First-principles data

Formula  Space group  Functional  Plasma energy of the free electrons [eV]
rhombohedral PtTe4  R-3m  r2SCAN+rVV10, from the optical spectrum  7.99